First-principles data

We ran DFT (r2SCAN) on interstitial Ni diffusion in 4H-carborundum (path: the lowest for long-range travel within one plane, charge 0) (remark: not checked against measurements) and found that its lowest principal component of the activation elastic dipole tensor, transition state minus the orientation average of the ground state (positive if the crystal expands) is -0.1 eV, its middle eigenvalue of ΔP = P_saddle − ⟨P_ground state⟩, with ⟨ ⟩ the average over orientations (positive for lattice expansion) is 7.8 eV and its maximum eigenvalue of the elastic dipole difference P_saddle − ⟨Pgs⟩, with ⟨ ⟩ the average over orientations (positive = expansive) is 13.5 eV.